Computed values

| formula | symmetry | system | theory | remark | result |
|---|---|---|---|---|---|
| LaCuOTe | P4/nmm | - | DFT-r2SCAN | - | wavenumber of the lowest-lying optical phonon at the Brillouin zone centre (negative if imaginary) 17.62 1/cm; orientationally averaged electronic relative permittivity εr,∞ 7.990; direction-averaged n(0) 2.827 |
| SrCu3O4 | Pm-3n | - | BEEF-vdW | - | density of states N(E) averaged over approximately EF ± 0.4 eV 0.424 states/eV per atom |
| GaAlSe2 | I4/mcm | +1.5% biaxial strain in the (001) plane | SCAN+rVV10 | - | atomic volume 23.9 Å³/atom |
| La2PdAs2 | P63/mmc | +3% biaxial strain in the (0001) plane | r2SCAN+rVV10 | - | density of states N(E) averaged over approximately EF ± 0.2 eV 0.088 states/eV per atom |
| K3SbO4 | P-43n | -4.5% biaxial strain in the (001) plane, other dimensions held | DFT-r2SCAN | - | calculated Eg (direct) 3.530 eV |
| Rb2Cu2TiS4 | P42/mcm | +1% biaxial strain in the (001) plane | DFT-HSE06 | - | calculated Eg (direct) 3.010 eV |
| Ru4Pd4Ni | I4/mmm | - | PBEsol+DMFT | - | calculated band gap 0.00 eV |
| In2Ga2N3As | P3m1 | +1.6% uniaxial strain along [0001], other dimensions held | DFT-r2SCAN | - | density of states N(E) averaged over approximately EF ± 0.2 eV 0.081 states/eV per atom; E_strained − E_unstrained 2.853 meV atom⁻¹; σ (uniaxial, tension positive) 3.489 GPa |
| RhPtAgAl | F-43m | at 5 GPa | DFT-r2SCAN | - | a-axis lattice constant 6.175 Å; theoretical density 12.21 g/cm³; average nearest-neighbor distance 2.674 Å; min. Pt–1NN distance 2.674 Å; longest Pt–neighbour distance in the first coordination sphere 2.674 Å; change in cell volume -2.490 % |
| Cd8SeS3Te4 | C2 | - | DFT-HSE06 | - | calculated band gap 1.55 eV |
| Ta2Se3 | P21/m | +3% biaxial strain in the (001) plane | HISS | - | calculated band gap 0.00 eV |
| antiperovskite Ca3SnO | Pm-3m | +1.5% uniaxial strain along [111] | DFT-PBEsol | - | E_strained − E_unstrained 1.780 meV atom⁻¹; σ (uniaxial, tension positive) 1.825 GPa |
| AgGe2P3 | Cc | - | PET-MAD-S 1.6 (machine-learned potential) | - | wavenumber of the lowest-lying optical phonon at the Brillouin zone centre (negative if imaginary) 42.92 1/cm |
| Fe2Pt | P-3m1 | - | PBEsol+DMFT | - | largest persistent d-electron local moment in the paramagnet 2.555 μ_B; largest equal-time local magnetic moment of any d shell 2.767 μ_B |
| FeSbO4 | I41md | - | PBEsol+DMFT | - | largest persistent d-electron local moment in the paramagnet 4.693 μ_B; largest equal-time local magnetic moment of any d shell 4.722 μ_B |
| TlKIn2O2 | Cm | at 6 GPa | DFT-PBEsol | - | atomic volume 18.6 Å³/atom |
| CdSnAs2 | Ama2 | - | GAM | - | atomic volume 31.2 Å³/atom |
| zinc-blende Si0.5Sn0.5 | - | +1.5% biaxial strain in the (111) plane | DFT-r2SCAN | - | electron band mass 0.13 m_e |
| Lu2PBi | P4/nmm | - | r2SCAN+SOC | - | density of states N(E) averaged over approximately EF ± 0.2 eV 0.150 states/eV per atom |
| PtPd3Ni2Si3 | Amm2 | +0.75% biaxial strain in the (001) plane | PET-OMat-S (machine-learned potential) | - | atomic volume 13.5 Å³/atom |
| Ag4Cl2IBr | Ama2 | - | DFT (LDA) | doubtful: it includes the strain energy of another functional's geometry | energy relative to the I-4 ordering 8.884 meV atom⁻¹ |
| PtPdSi | F-43m | - | vdW-DF3-opt1 | doubtful: it includes the strain energy of another functional's geometry | ΔE relative to Pnma 49.57 meV atom⁻¹ |
| CuGe4Se3Te2 | I4mm | at 4 GPa | DFT-r2SCAN | - | atomic volume 21.6 Å³/atom |
| ordered GeS0.2Te0.8 | R-3m | - | MACE-MPA-0 (machine-learned potential) | - | elastic constant C44 50.89 GPa; VRH Poisson's ratio 0.247; longitudinal wave speed cL in a polycrystal 3.990 km s⁻¹; polycrystalline shear wave velocity 2.313 km s⁻¹; Debye temperature from elastic constants 259.2 K |